compound & space group & method & remark & magnetic moment [Bohr magnetons per atom] \\
\hline
Sc₃OsC₄ & No. 71 & r2SCAN & - & 0.00 \\
Cu3PS4 & Pmn21 & HSE06 & - & 0.00 \\
tetragonal CsAgCl₂ & - & r²SCAN+rVV10 & - & 0.00 \\
DyAu₂Al₂ & No. 129 & r2SCAN & 4f moments left out & 0.00 \\
LuB₄ & No. 127 & r2SCAN & - & 0.00 \\
Li2Br3(ClO4) & P2 & r²SCAN+rVV10 & - & 0.00 \\
TlCrSe₂ & No. 164 & r²SCAN+rVV10 & the magnetic order is undecided & 0.00 \\
CoNiBeSi & No. 129 & r2SCAN & - & 0.18 \\